Calculated properties

Within LAK + Boltzmann transport with a constant relaxation time, ZrIn2 (space group I4_1/amd) (cell and coordinates from the r²SCAN meta-GGA) (remark: the same calculation in r2SCAN missed its lab check on Hall coefficients for a constant mean free path; a component's sign depends on the scattering that is assumed) is found to have a weak-field ordinary Hall coefficient at 295 K with the magnetic field along the a axis of 2.69 ×10⁻¹⁰ m³/C, a low-field ordinary RH (295 K, H ∥ c) of -1.71 ×10⁻¹⁰ m³/C and an orientationally averaged weak-field ordinary Hall coefficient at 295 K of 1.22 ×10⁻¹⁰ m³/C.